At the DFT-r2SCAN level, Ba3Sr3Au4 (Amm2) shows a ρλ along the worst axis of 39.9 ×10⁻¹⁶ Ω m².

According to DFT-r2SCAN, ZnRh4Y3 (R-3m) has a ρλ along the worst axis of 16.9 ×10⁻¹⁶ Ω m².